Simulation summary

Crystal	Space group	System	Theory	Surface energy [J/m2]
V4MoIr5	No. 123	(110)-oriented surface, 3.9 Å thick	PET-MAD-S 1.6 (machine-learned potential)	3.0
Sc4Ag2ZnGa	R-3m	(11-20) surface, 9.5 Å film	DFT-PBEsol	1.4